DFT results

1. SiCl4 on the Si-terminated (111) surface of CoSi2 precovered with 5.4 Co/nm², A = 1.12 nm²: optB88-vdW//rev-vdW-DF2 (remark: the same calculation in rev-vdW-DF2 missed its lab check on clean surfaces; it binds differently on the clean surface) adsorption energy difference from the bare surface (positive if weaker) -0.55 eV
2. BH3 adsorbed on Ir(211) precovered with 12.8 F per nm², 1.09 nm² cell: RPBE//rev-vdW-DF2 (remark: the same calculation in rev-vdW-DF2 missed its lab check on clean surfaces; the layer rearranges into a higher form than its reference, and a lower one may exist; an adsorbed state may be short-lived) adsorption energy difference from the bare surface (positive if weaker) 0.69 eV
3. OH(ad) on a Rh(111) slab preloaded with 1.3 acac ligands per nm², 1.57 nm² cell, acac: acetylacetonate: r2SCAN+rVV10//rev-vdW-DF2 (remark: the same calculation in rev-vdW-DF2 missed its lab check on clean surfaces; the slab's lower magnetic state isn't used; the clean surface's cell may differ in width) adsorption energy difference from the bare surface (positive if weaker) -0.09 eV
4. C2H5 adsorbed on the Mo(110) surface with 2.3 preadsorbed EtCp ligands per nm², A = 1.75 nm²: optB88-vdW//rev-vdW-DF2 (remark: the same calculation in rev-vdW-DF2 missed its lab check on clean surfaces; the clean surface's cell may differ in width) adsorption energy difference from the bare surface (positive if weaker) 0.45 eV